At the the study of doping limits (r²SCAN+rVV10, against HSE06's band edges) level, zinc-blende AlAs [F-43m] shows a p-type doping limit above the valence-band top of -0.34 eV, a n-type doping limit below the conduction-band bottom of -0.56 eV and a lower doping limit of -0.56 eV.
At the r2SCAN level, V3SeCl7 [P6_3mc] shows a net magnetic moment of 0.00 μB per atom.
According to r2SCAN, a (100) slab of In2SbAs [P-4m2] has a surface energy of 0.48 J/m².
At the HSE06 level, Ag3MnF7 [P4/mbm] shows a calculated band gap of 3.00 eV.
At the r2SCAN level, Ni32B23P [Pm] (without spin polarization) shows a density of 7.69 g/cm³, a cohesive energy of 5.55 eV/atom and a states at Fermi level of 0.402 per eV per atom.
At the r2SCAN level, AgCd15O8Te8 [C2] shows a volume of 23.7 Å³ per atom.
At the r2SCAN level, metamunirite (sodium trioxovanadate(V)) shows a density of 2.97 g/cm³, an energy above competing phases of 9 meV/atom and a cohesive energy of 5.34 eV/atom. When it is measured, the density is 2.877 g/cm³ (β, metamunirite, synthetic, specific gravity).
According to HSE06 with spin-orbit coupling where it matters, averaged at 300 K, over all directions, wurtsalt ZnZrN2 [P3m1] has a mean hole mass in HSE06 of 0.67 mₑ.